Calculations on a freestanding sheet of BiSbTe3 (in-plane strain: +0.8%, biaxial) with r2SCAN+rVV10 yield a calculated band gap of 1.00 eV.
Calculations on AgAu2Sb2 (space group I4/mmm) with DFT-PBEsol yield an enthalpy of formation of 0.18 eV/atom.
Calculations on Ag (space group Fm-3m) with DFT (r2SCAN) yield an electronic DOS in a window of about ±0.2 eV centered on the Fermi energy of 0.257 states/eV per atom, an average band velocity magnitude at EF of 14.73 10⁵ m/s, a VRH shear modulus G of 29.53 GPa, a VRH Young's modulus of 80.87 GPa, an elastic stiffness constant C11 of 124.0 GPa and an elastic stiffness constant C12 of 92.82 GPa. When it is measured, the shear modulus is 27 GPa, the Young's modulus is 82.7 GPa (fcc), the C11 is 124 GPa (A1, single crystal, 298 K, adiabatic) and the C12 is 93 GPa (cubic, single crystal, 298 K, adiabatic).
With DFT (LDA), we obtain for SiTi3Se8 (space group P-4m2, No. 115) (under an applied pressure of 1 GPa) an electronic DOS in a window of about ±0.4 eV centered on the Fermi energy of 0.392 states/eV per atom.
Calculations on Ti3NbO8 (space group P2/m, No. 10) ((010) biaxial strain, ε = +2%) with vdW-DF-cx yield an atomic volume of 11.0 Å3/atom.
With PET-OMat-S (machine-learned potential), we obtain for TiZrMn2O6 (space group R3, No. 146) (+0.5% strain applied along the [1-100] axis) an atomic volume of 12.0 Å3/atom.
Calculations on TiC (space group P6_3mc, No. 186) with DFT (LDA) (remark: doubtful) yield an electronic DOS in a window of about ±0.2 eV centered on the Fermi energy of 0.130 states/eV per atom.
Calculations on pyrochlore Lu2Zr2O7 (space group Fd-3m) with DFT-PBEsol yield a Poisson's ratio νH in the Hill approximation of 0.280, an aggregate compressional wave velocity VP of 6.244 km s⁻¹, a transverse wave speed cT in a polycrystalline solid of 3.451 km s⁻¹ and a θD from the mean sound velocity of 492.1 K.